First-principles data

Crystal	Functional	Remark	Hole barrier from the lower sheet into the upper [eV]
BiITe on Mo0.75W0.25Te2	r2SCAN+rVV10 with HSE06 band edges	this method failed a lab check: barrier for holes	0.758